Calculated properties

amorphous InGaZnO4 of low density (5.53 g/cm³), O atom (bonded to 3 In and 1 Zn; 3.10 Å from the defect) at an O vacancy (charge +2; the missing O was bonded to 1 In, 1 Ga and 2 Zn; nearest metals Ga at 2.4 Å, In at 2.5 Å, Zn at 2.5 Å, Zn at 2.8 Å and Ga at 3.2 Å) by r2SCAN (remark: such values missed their lab check; a learned potential made the glass) -> ¹⁷O quadrupolar coupling constant C_Q 2.20 MHz, electric field gradient asymmetry parameter 0.19